| Formula | Space group | Method | Result |
|---|---|---|---|
| monoclinic ordered In0.25Ga0.75Te0.25Se0.5S0.25 | Cm, No. 8 | SevenNet-0+D3(BJ) (machine-learned potential) | formation energy -0.5 eV per atom |
| monoclinic FrCs2I2Br | Cm, No. 8 | PET-MAD-S 1.6 (machine-learned potential) | volume 57 Å³ per atom |